Calculated properties

Within rev-vdW-DF2//r2SCAN+rVV10, the reaction Hf(HCOO)2* + F* + HCOOH(g) → Hf(HCOO)3* + HF(g) at a top Hf atom (originally bonded to already come out onto the surface, 6.3 Å from its site, and has 6 F) on HfO2(-111) (monoclinic, fluorinated surface, 18.3 F/nm²) (on a reconstructed surface, cell area 1.31 nm²) (remark: not checked against measurements; the surface has many rebuilt forms, and lower ones may exist; the surface is metastable, as it has a lower form) is found to have a reaction energy of the ligand's uptake of 0.10 eV.